Calculated properties

Crystal & Space group & System & Functional & Remark & Result \\
\hline
TaIrRhZn & Imm2, no. 44 & - & GGA-PBEsol & - & atomic volume 14.5 Å³ per atom \\
WRuAg$_2$ & Ama2, no. 40 & - & r2SCAN meta-GGA & doubtful & electrical resistivity at 300 K 99.3 micro-ohm cm \\
Na2Li2Cd2Se3S & C2 & - & DFT-LDA & doubtful: it includes the strain energy of another functional's geometry & ΔE$_f$ -0.94 eV/atom \\
Sc6Bi2PS3 & C2/m & - & HSE06 hybrid DFT & without LO-TO splitting & highest Γ-point phonon frequency 316 cm⁻¹ \\
HgAsP & Cm & - & HSE06+D3(BJ) & - & computed VBM–CBM gap 0.84 eV \\
BaLaAu$_2$Zn$_2$ & P-3m1, no. 164 & - & GGA-PBEsol & - & ΔE$_f$ -0.58 eV/atom \\
SnSiC & P-3m1 & +1.5% uniaxial strain along [1-100] & SevenNet-0 (machine-learned potential) & - & atomic volume 20.4 Å³ per atom \\
Bi$_3$SbS$_4$F$_4$ & Pm, no. 6 & - & DFT-LDA & doubtful: the cell and its end members may not have kept one structure & formation energy referenced to the Pnma phases of BiSF and SbSF 1.653 meV per atom \\
BaNiBiO$_6$ & P312, no. 149 & same cell size and shape as BaPtBiO$_6$ & TM & - & net magnetic moment μ 0.11 μB per atom \\
Pd$_2$AgAl & P4/mmm, no. 123 & - & DFT-LDA & - & atomic volume 14.3 Å³ per atom \\
Ti$_{10}$CdIn & C2/m, no. 12 & -3% uniaxial deformation along [100], cell otherwise fixed & GGA-PBEsol & - & lowest ω$_{opt}$(Γ) (< 0 if imaginary) 69.03 cm⁻¹ \\
Rb2AgBi & Cmcm & - & r2SCAN meta-GGA & - & lowest ω$_{opt}$(Γ) (< 0 if imaginary) 26.89 cm⁻¹ \\